DFT results

## AgIrSc₂C (P4/mmm, tetragonal)
r2SCAN meta-GGA results
shear modulus: 77.5 GPa
Young's modulus: 197 GPa
Poisson ratio: 0.27
density: 8.16 g/cm³
hydrostatic bulk modulus: 133 GPa
universal anisotropy index: 1.4